First-principles data

Calculations on SrTiTeO6 [P312] with r²SCAN yield a Pugh ratio (K/G) of 2.18, a longitudinal wave velocity of 5.91 km s⁻¹, a shear sound velocity of 3.15 km s⁻¹, a mean acoustic wave velocity of 3.52 km s⁻¹, a T_Debye of 436 K and a minimum lattice thermal conductivity κ_min of 1.2 W/m·K.